Calculated properties

AsGa5PSb3 (Imm2), at 1 GPa by HISS+SOC => calculated lowest direct bandgap 1.023 eV
Ag5Ba2S6Y (C2/m) by DD-r2SCANH => calculated lowest direct bandgap 2.600 eV
scheelite-type AsO4Y by mBJ => calculated lowest direct bandgap 6.271 eV
AlGaTe3 (Cmc21) by HSE06+D3(BJ) => calculated lowest direct bandgap 1.239 eV, orientationally averaged effective hole mass (harmonic average) 0.458 m_e, Voigt–Reuss–Hill shear modulus 18.57 GPa, modulus of elasticity (Hill average) 48.04 GPa, VRH Poisson's ratio 0.293